Calculated properties

Crystal, Space group, Case, Theory, Mean distance to the nearest neighbour [Å], Distance between the film's outermost nuclei [Å], Shortest distance between two atoms [Å]
Al₃GaPAs₃, R3m, "(112̄0) face, slab thickness = 10.0 Å", PBE, 2.424, 8.579, 2.334
ZrNF, F-43m, "(110) surface, 9.1 Å film", PBEsol, 2.145, 8.112, 2.041